Compound; Symmetry; System; Method; Bayesian error estimate σ for the adsorption energy of carbon (BEEF-vdW) [eV]; Bayesian error estimate for the CH3 adsorption energy (BEEF-vdW) [eV]; Standard deviation of E_ads(C) − E_ads(CH3) over the BEEF-vdW ensemble [eV]
Ni6Ag3Cd2In13; Amm2; (001) surface plane; the study of adsorption in BEEF-vdW (on RPBE's structures); 0.26; 0.09; 0.23